Computed values

r2SCAN run on CaSbO2I (Cmcm) finished: E above hull = 0.0 meV per atom, cohesive energy E_c = 4.33 eV atom⁻¹, ρ_calc = 5.17 g/cm3, formation energy E_f calculated with spin–orbit coupling (SOC) = -2.008 eV atom⁻¹
r²SCAN+rVV10 run on Sr2Sc2Bi2P (strontium scandium bismuth phosphide) (I4/mmm, tetragonal) finished: reflectance at 450 nm = 45 %, reflectance at 550 nm = 37 %, reflectance at 633 nm = 39 %, reflectance at 650 nm = 38 %